r²SCAN run on YbRh6P4 in P-6, no. 174 finished: normalized first moment of the occupied P 3p projected density of states about EF = -5.36 eV
r²SCAN run on EuRh2As2 in I4/mmm, no. 139 finished: normalized first moment of the occupied As 4s projected density of states about EF = -12.16 eV, per-atom electron population of the occupied As(4p) states = 3.4, normalized first moment of the occupied As 4p projected density of states about EF = -4.51 eV
r²SCAN run on NiGe2P3 in Imm2, no. 44 finished: normalized first moment of the occupied P 3p projected density of states about EF = -4.25 eV
r2SCAN+rVV10 run on Y4As2PTe in P2/m, no. 10 finished: normalized first moment of the occupied P 3p projected density of states about EF = -2.96 eV, per-atom electron population of the occupied Te(5s) states = 1.6, normalized first moment of the occupied Te 5s projected density of states about EF = -12.67 eV, per-atom electron population of the occupied Te(5p) states = 4.5, normalized first moment of the occupied Te 5p projected density of states about EF = -4.29 eV
r2SCAN+rVV10 run on La4BiTeSe2 in P2/m, no. 10 finished: normalized first moment of the occupied Se 4p projected density of states about EF = -4.47 eV
r²SCAN run on Cu2HgSnTeS3 in Cm, no. 8 finished: normalized first moment of the occupied S 3p projected density of states about EF = -4.06 eV
r2SCAN+rVV10 run on YScSb2 in P4/mmm finished: normalized first moment of the occupied Sb 5p projected density of states about EF = -2.37 eV
r2SCAN+rVV10 run on Ba2SrSn2Sb4 in C2/m, no. 12 finished: normalized first moment of the occupied Sb 5s projected density of states about EF = -9.37 eV, per-atom electron population of the occupied Sb(5p) states = 4.1, normalized first moment of the occupied Sb 5p projected density of states about EF = -2.63 eV
r2SCAN+rVV10 run on InSnBi2 in P4/mmm, no. 123 finished: normalized first moment of the occupied Sn 5p projected density of states about EF = -3.02 eV, per-atom electron population of the occupied Bi(6s) states = 1.8, normalized first moment of the occupied Bi 6s projected density of states about EF = -10.78 eV, per-atom electron population of the occupied Bi(6p) states = 3.0, normalized first moment of the occupied Bi 6p projected density of states about EF = -2.87 eV
r²SCAN run on GdMo4C4 in I4/m, no. 87 finished: normalized first moment of the occupied C 2p projected density of states about EF = -4.63 eV
r2SCAN+rVV10 run on Mn3TeS8 in R-3m finished: normalized first moment of the occupied S 3p projected density of states about EF = -3.57 eV
r2SCAN+rVV10 run on La8As3TeSe4 in R-3m, no. 166 finished: normalized first moment of the occupied As 4p projected density of states about EF = -2.62 eV, per-atom electron population of the occupied Te(5s) states = 1.5, normalized first moment of the occupied Te 5s projected density of states about EF = -12.12 eV, per-atom electron population of the occupied Te(5p) states = 4.3, normalized first moment of the occupied Te 5p projected density of states about EF = -3.86 eV, per-atom electron population of the occupied Se(4p) states = 4.5
r2SCAN+rVV10 run on Y5SnS5 in C2/m finished: normalized first moment of the occupied S 3p projected density of states about EF = -4.34 eV
r2SCAN+rVV10 run on Ba2BiS3 in Immm, no. 71 finished: normalized first moment of the occupied S 3p projected density of states about EF = -2.41 eV
r2SCAN+rVV10 run on YbS2Cl2 in P-1, no. 2 finished: normalized first moment of the occupied Cl 3p projected density of states about EF = -4.65 eV
r2SCAN+rVV10 run on Y6Bi2As3Te in C2/m, no. 12 finished: normalized first moment of the occupied Te 5p projected density of states about EF = -4.02 eV
r2SCAN+rVV10 run on In7Bi3 in Cmmm, no. 65 finished: normalized first moment of the occupied Bi 6p projected density of states about EF = -2.84 eV
r²SCAN run on Ag2MgGaS4 in I-4 finished: normalized first moment of the occupied S 3p projected density of states about EF = -2.57 eV
r²SCAN run on YbIrSb in Pnma, no. 62 finished: normalized first moment of the occupied Sb 5s projected density of states about EF = -10.39 eV, per-atom electron population of the occupied Sb(5p) states = 3.3, normalized first moment of the occupied Sb 5p projected density of states about EF = -4.00 eV
r2SCAN+rVV10 run on Bi3Se2S2 in C2/m, no. 12 finished: normalized first moment of the occupied S 3p projected density of states about EF = -3.86 eV
r2SCAN+rVV10 run on Ba2GaBiSb in Pmmn, no. 59 finished: normalized first moment of the occupied Bi 6s projected density of states about EF = -10.85 eV, per-atom electron population of the occupied Bi(6p) states = 4.0, normalized first moment of the occupied Bi 6p projected density of states about EF = -2.19 eV, per-atom electron population of the occupied Sb(5s) states = 1.7, normalized first moment of the occupied Sb 5s projected density of states about EF = -9.01 eV, per-atom electron population of the occupied Sb(5p) states = 4.5
r2SCAN+rVV10 run on La6As3Te2Se in C2/m, no. 12 finished: normalized first moment of the occupied Se 4p projected density of states about EF = -4.05 eV
r2SCAN+rVV10 run on La4Bi2AsP in P2/m, no. 10 finished: normalized first moment of the occupied P 3p projected density of states about EF = -2.06 eV
r²SCAN run on Sm2Cu3As3 in Pnma, no. 62 finished: normalized first moment of the occupied As 4p projected density of states about EF = -3.47 eV
r²SCAN run on Sc3TiAs4 in Cmmm, no. 65 finished: normalized first moment of the occupied As 4p projected density of states about EF = -3.23 eV
r2SCAN+rVV10 run on Sr5In2Bi6 in Pbam finished: normalized first moment of the occupied Bi 6p projected density of states about EF = -2.00 eV
r2SCAN+rVV10 run on Cs3In2Cl7 in I4/mmm, no. 139 finished: normalized first moment of the occupied Cl 3p projected density of states about EF = -4.33 eV
r2SCAN+rVV10 run on TlAg5Te4 in Immm, no. 71 finished: normalized first moment of the occupied Te 5s projected density of states about EF = -11.43 eV, per-atom electron population of the occupied Te(5p) states = 4.6, normalized first moment of the occupied Te 5p projected density of states about EF = -2.79 eV
r²SCAN run on Sc4Cr2In3C3 in C2/c, no. 15 finished: normalized first moment of the occupied In 5p projected density of states about EF = -2.61 eV, per-atom electron population of the occupied C(2p) states = 3.4, normalized first moment of the occupied C 2p projected density of states about EF = -2.79 eV
r2SCAN+rVV10 run on LaSc4Te6 in Cmcm, no. 63 finished: normalized first moment of the occupied Te 5s projected density of states about EF = -12.32 eV, per-atom electron population of the occupied Te(5p) states = 4.6, normalized first moment of the occupied Te 5p projected density of states about EF = -3.96 eV
r2SCAN+rVV10 run on In5Bi2 in C2/m, no. 12 finished: normalized first moment of the occupied Bi 6p projected density of states about EF = -2.71 eV
r2SCAN+U+rVV10 run on Tl2AgCuCl5 in Cmc21, no. 36 finished: normalized first moment of the occupied Cu 3d projected density of states about EF = -2.38 eV, per-atom electron population of the occupied Cl(3p) states = 5.5, normalized first moment of the occupied Cl 3p projected density of states about EF = -2.74 eV